DFT results

GaN, Fe–B complex (Fe_Ga–B_Ga), charge +1, spin 3, about C1 symmetry, nucleus: Ga with 4 N at 1.95 to 1.96 Å, 3.23 Å from the atom with the most spin by r2SCAN on HSE06 geometries (remark: a state with opposed spins is lower; not HSE06's ground state) => ⁶⁹Ga nuclear quadrupole coupling eQV_zz/h -2.62 MHz, spin-up minus spin-down electron count in the atom's Voronoi cell 0.011 electrons